Calculated properties

1. surface-hydroxylated m-ZrO2(-111) (4.5 OH_br/nm²), C atom (in C2F3O2; bonded to 2 O and C) of reacted CF3COOH (split into C2F3O2 (on Zr) and H (on O)), coverage 0.75 per nm²: PBEsol ΔSCF on r2SCAN+rVV10 geometries (remark: its lab check passed, but had no case like this; other products may be lower; less sure, as electrons probably drifted into a level that the hole pulls down) C 1s XPS binding energy referred to the vacuum level of the surface before adsorption and calibrated to a single measured peak 293.78 eV